LAK on r2SCAN geometries predicts that an In atom (bonded to 5 O at 2.06 to 2.23 Å) in amorphous In-Ga oxide (In:Ga = 1:1) (defect-free, quenched sample 6) (remark: such values missed their lab check, which had only other elements; a learned potential made the glass) has a C_Q (e²qQ/h) of ¹¹⁵In of 347 MHz.

rev-vdW-DF2 predicts that the band of the antisymmetric deformation of CH3 bonded to N (4 modes per cell) at the reacting site after the step SiMe3(NMe2) → SiMe3* + NMe2* on clean Al(111) (cell covering 1.1 square nanometres) (remark: not checked against measurements; the product may have lower forms) has a surface-normal component of the infrared intensity per cell of 2.8 km/mol.

PBEsol on r2SCAN geometries predicts that an extra Hf atom in amorphous W2N (relaxed from the largest voids, mean over sites) (remark: the same calculation in r2SCAN missed its lab check; a learned potential made the glass; an estimate, as the glass settled further at some sites; single hops understate the barrier to diffusion) has a saddle-point energy of the lowest-barrier hop relative to bulk Hf of 0.79 eV.

DD-RSH-CAM predicts that Cu_i in rhombohedral perovskite LaAlO3 (remark: a lower state may be missing; less sure for a partly filled d or f shell; r2SCAN misplaces the host's 4f levels; the host's gap may be too wide; this method missed its lab check) has a charge-state transition level (3+/2+) referenced to the VBM of 0.55 eV, a charge-state transition level (3+/2+) under the CBM of 5.87 eV, a charge-state transition level (2+/1+) referenced to the VBM of 3.52 eV and a charge-state transition level (2+/1+) under the CBM of 2.90 eV.

transition-state theory on HSE06-D3(BJ)//r2SCAN+rVV10 gives the reaction N-SiH(NMe2)2* + NH2 → N-SiH(NH2)(NMe2)* + NMe2 (ligand's substitution by a radical; following N-H* + SiH(NMe2)3 → N-SiH(NMe2)2* + HNMe2; the grafted Si is bonded to one NH of the surface) on beta-Si3N4 (0001) surface, 6.0 NH2/nm² + 6.0 NH/nm² (cell cross-section 1.50 nm² parallel to the surface) (remark: not checked against measurements; a barrierless path may exist) a log10 of the rate in s⁻¹ per unoccupied site for gas-phase reactant at 1 Torr crossing the barrier at 100 °C of 0.0, a log10 of the rate in s⁻¹ per unoccupied site for gas-phase reactant at 1 Torr crossing the barrier at 200 °C of 0.4, a log10 of the rate in s⁻¹ per unoccupied site for gas-phase reactant at 1 Torr crossing the barrier at 300 °C of 0.7 and a log10 of the rate in s⁻¹ per unoccupied site for gas-phase reactant at 1 Torr crossing the barrier at 400 °C of 0.9.

PBEsol ΔSCF on r2SCAN+rVV10 geometries predicts that a C atom (bonded to H, N and 2 C; one of 2 alike) of intact adsorbed SiH3(NiPr2) on pristine monoclinic HfO2(-111) (adsorbate coverage of 0.76 per nm²) (remark: its lab check passed, but had no case like this; at best metastable, as a reacted form is lower) has a binding energy E_b of the carbon 1s level with respect to the vacuum level of the surface without adsorbates (calibrated to one measured line) of 290.69 eV.

PBE0-D3(BJ)//ωB97X-D3(BJ) predicts that the product complex of the gas-phase protolysis Mo(CH2CHCH2)Cp(CO)2 + HBr → MoCpBr(CO)2 + CH3CHCH2 (spin multiplicity 1) (remark: not checked against measurements) has a relative enthalpy at 298 K (vs. separated reactants) of -82.7 kJ mol⁻¹.

r2SCAN molecular dynamics gives one impact of a neutral 25 eV Ar atom on hydroxylated α-Al2O3(0001) with bridging OH at 15.3 per nm² (perpendicular incidence, path 1.44 Å from H lying 0.8 Å above the top and 0.95 Å from O lying at the top itself, slab temperature 0 K) (remark: the total energy wasn't well conserved; one trajectory, not a mean) a final KE of the retained atoms (t = 294 fs) of 6.17 eV, an increase in potential energy at the end of the 294 fs run of 6.21 eV and a total energy absorbed by the damping that represents the bulk at the final time of 294 fs of 8.93 eV.

rev-vdW-DF2//r2SCAN+rVV10 predicts that the ligand transfer F* + AlCl(CH3)2 → Cl* + AlF(CH3)2, which hands Cl to a top Al atom (originally bonded to 5 F; already with 2 Cl in place of as many F) on 5-fold site of α-AlF3(01-12) (simulation cell with a 1.92 nm² cross-section parallel to the surface) (remark: not checked against measurements) has an adsorption energy E_ads prior to reaction, with negative values for exothermic adsorption of -1.92 eV.

RPBE on rescaled r2SCAN geometries gives a free-standing [111] NW (diameter 0.74 nm) of Mo3Al in Pm-3n, cubic (24 atoms/cell, cell formula Al6Mo18, 300 K, I ∥ wire axis) (remark: not checked against measurements; functionals differ widely on its moments) a ballistic conductance at -0.2 eV relative to the Fermi level of 3.94 G₀, a ballistic conductance at -0.1 eV relative to the Fermi level of 3.93 G₀, a ballistic conductance at +0.1 eV relative to the Fermi level of 4.73 G₀ and a ballistic conductance at +0.2 eV relative to the Fermi level of 3.39 G₀.

rev-vdW-DF2 gives Cl adatom on the Ni-terminated (100) facet of δ-Ni2Si, with lattice parameters b < a < c and 5.7 SiCl per nm² preadsorbed (1.05 nm² of surface per periodic cell) (remark: the layer rearranges into a higher form than its reference, and a lower one may exist) a sum of net atomic Bader charges over the adsorbate of -0.58 e, a change in surface work function after adsorption of 0.10 eV and an ω_max of the adsorbate (harmonic) of 246 1/cm.

rev-vdW-DF2 gives the band of the skeletal bend at Si bonded to three F and Mo (mixed with the Mo-F stretch of F bonded to Mo and Si; the lower in wavenumber of 2 such; one mode per cell) at the reacting site before the step F* + SiF3* → SiF4 (earlier: SiF4 dissociates at its bond to F) on bare Mo(110) (1.1 nm² cell) (remark: not checked against measurements) a surface-normal component of the infrared intensity per cell of 0.0 km/mol.

LAK on r2SCAN geometries gives an In atom (bonded to 6 O at 2.10 to 2.32 Å) in amorphous In-Zn oxide (In:Zn = 1:1) (defect-free, quenched sample 7) (remark: such values missed their lab check, which had only other elements; a learned potential made the glass) a C_Q (e²qQ/h) of ¹¹⁵In of -175 MHz.

harmonic transition-state theory on rev-vdW-DF2 predicts that the surface reaction CC(O)CCHO(ads) + O(ads) → CC(O)CCO(ads) + OH(ads) on Ir(100) (remark: this method missed its lab check on barriers; a much lower path may exist) has a log10 of the forward rate coefficient in s⁻¹ per surface site at 200 °C, for unit coverages of the reactants of -0.2, a log10 of the forward rate coefficient in s⁻¹ per surface site at 300 °C, for unit coverages of the reactants of 2.2, a log10 of the forward rate coefficient in s⁻¹ per surface site at 400 °C, for unit coverages of the reactants of 4.0 and a lg(k_rev/s⁻¹) at 300 °C, site-normalised, unit coverages of 2.1.

PBEsol on HSE06 geometries predicts that the Al_La-Sr_La complex in hexagonal La2O3 (charge 0, spin 1/2, about C1 symmetry, nucleus: La with 7 O at 2.35 to 2.76 Å, 2.75 Å from the atom with the most spin) (remark: a lower, rearranged state exists; the isotropic part lacks core polarization) has an isotropic part of the ¹³⁹La hyperfine tensor of -17.4 MHz and a b(¹³⁹La) (A∥ = a_iso + 2b) of 0.43 MHz.

HSE06 on r2SCAN geometries gives an O atom (bonded to 3 Ga; 2.52 Å from the defect) at interstitial H (charge -1; as H on metal; nearest metals Ga at 1.6 Å, Ga at 2.3 Å, Ga at 3.0 Å, Ga at 3.1 Å and Ga at 3.2 Å) in a-Ga2O3 (remark: such values missed their lab check; a learned potential made the glass; usually not the lowest form at this charge) a NQCC C_Q for ¹⁷O of 6.41 MHz.

PBE0-D3(BJ) on r2SCAN+rVV10 geometries predicts that the reaction Si-Si + H2S → Si-SH + H-Si of one molecule with one Si-Si bond in a-SiC:H with 42 at.% H (modeled as Si40C44H60) (one site selected for a low-lying transition state, d(Si–Si) = 2.4 Å, attacked Si with 3 C and 1 Si neighbors, leaving Si with 3 C and 1 Si, ∠ at the latter = 96°, 101° and 118° from this bond) (remark: barely checked against measurements; the glass is a bond-switching model; other bonds change too; probably about 0.2 eV too low, to judge by coupled cluster on molecules) has a transition state energy E_TS (referenced to the free gas and pristine glass) of 0.91 eV and a ΔE‡ relative to the molecule's lowest minimum beside the bond of 1.27 eV.

harmonic transition-state theory on r2SCAN+rVV10//rev-vdW-DF2 gives the elementary step H2* + I* → HI* + H* on Ti5Si3(0001) with mixed Si/Ti termination (remark: the same calculation in rev-vdW-DF2 missed its lab check on barriers; run without spin, with rev-vdW-DF2's change with spin added; the program warned about an electronic state; the barrier may be too low, as DFT didn't follow the whole path) a log10 of the forward rate coefficient in s⁻¹ per surface site at 200 °C, for unit coverages of the reactants of -17.3, a log10 of the forward rate coefficient in s⁻¹ per surface site at 300 °C, for unit coverages of the reactants of -12.2, a log10 of the forward rate coefficient in s⁻¹ per surface site at 400 °C, for unit coverages of the reactants of -8.6 and a lg(k_rev/s⁻¹) at 300 °C, site-normalised, unit coverages of -1.9.

optB88-vdW//rev-vdW-DF2 gives the splitting of surface-bound Si2Cl6 into surface-bound SiCl2SiCl3 and one chlorine adatom on the Si termination of C54-TiSi2(111) precovered with CH3 at an areal density of 8.8 nm⁻² (1.36 nm² of surface per periodic cell) (remark: the same calculation in rev-vdW-DF2 missed its lab check on clean surfaces' barriers; the surface itself rearranges; may include a further rebuilding of the surface; the barrier may be too low, as DFT didn't follow the whole path) a forward activation barrier from the adsorbed reactant of 1.48 eV and a transition-state energy relative to the gas-phase reactant of 0.86 eV.

ωB97M-V/SMD//B3LYP-D4 gives the rupture of the Si–N bond of SiF3-N(SiH3)2 (a model cluster for silicon nitride) by a water molecule with the aid of the F⁻ anion in aqueous solution (associative attack at 1 molar etchant, with 3 more water molecules included explicitly) (remark: this method missed its lab check; another of the molecules may react from a side branch more easily; ωB97M-V's Si-N barriers are far below those from measured etch rates) an electronic part (gas phase) of the Gibbs activation barrier at 25 °C of 98.1 kJ mol⁻¹, a continuum solvation term of the activation Gibbs energy ΔG‡ at 25 °C of -33.8 kJ mol⁻¹, a zero-point energy contribution to the Gibbs free energy of activation at 25 °C of -6.4 kJ mol⁻¹, a finite-temperature enthalpy correction to the Gibbs free energy barrier (without ZPVE) at 25 °C of -5.9 kJ mol⁻¹ and a −TΔS contribution to ΔG‡ at 25 °C of 11.9 kJ mol⁻¹.

HISS predicts that Sb_B in cubic BAs in F-43m, cubic (M_tot = 1 μ_B at q = +1, M_tot = 0 μ_B at q = 0) (remark: this method missed its lab check) has a charge-state transition level (1+/0) referenced to the VBM of 1.63 eV and a charge-state transition level (1+/0) under the CBM of 0.52 eV.

DD-PBE0 on HSE06 geometries predicts that Au on Si's site next to Ge on Si's site in diamond cubic Si in Fd-3m (charge +1, spin 1, about Cs symmetry, nucleus: Au with 3 Si at 2.43 Å and 1 Ge at 2.57 Å, part of the defect and with the most spin) (remark: the ground state is unsure) has a Voronoi spin population of the atom of 0.320 electrons.

r2SCAN gives the Ge_Zr-N_O complex in monoclinic ZrO2 in P21/c, monoclinic (charge +4, at a 3-fold site of O, C1 symmetry, local vibrational mode: the 2nd highest of 2, mainly a stretch of O-N) (remark: its lab check passed, but had no case like this) a harmonic vibrational wavenumber of 1041 1/cm, a harmonic wavenumber after ¹⁴N → ¹⁵N isotopic substitution at the defect N atom of 1019 1/cm and a harmonic wavenumber after ¹⁶O → ¹⁸O isotopic substitution of one oxygen atom 1.35 Å from the defect's nitrogen of 1024 1/cm.

DD-r2SCAN gives the W_In-F_i complex in InGaZnO4 in P2/m, monoclinic (ordered-cation cell, In site, coordination number 6 (O), d_avg = 2.19 Å, M = 0 μB (q = +2), M = 1 μB (q = +1), metastable at q = +1) (remark: such values missed their lab check) a PL band width W(0 K) for hole capture by the +1 state of 0.46 eV.